attack of HF2⁻, accompanied by NH4⁺, that cleaves the Ge–Si bond of Ge(OH)3-SiH3 (a molecular model of SiGe) in water, cluster + 3 explicit waters, 1 mol dm⁻³ etchant as a preassociated complex, alternative path no. 2, associative
functional: ωB97M-V/C-PCM//B3LYP-D4
remark: this method missed its lab check; a structure keeps a stray imaginary mode; ωB97M-V's barriers for Ge and SiGe are far above those from measured etch rates
largest free energy barrier at 25 °C measured from the reactants or any preceding minimum: 170.4 kJ/mol